Task: estimate the SOGGA result for an Ag atom occupying a Cd lattice site (AgCd) in CdBi2 (I4_122, #98) (1 in 8) (remark: doubtful: it includes the strain energy of another functional's geometry).
Answer: substitution energy E_sub 0.6 eV

Task: estimate the PBEsol result for a Br atom occupying a P lattice site (BrP) in MnP-type WP (Pnma, #62) (1 in 16).
Answer: DOS near E_F (about ±0.4 eV) 0.520 states/eV per atom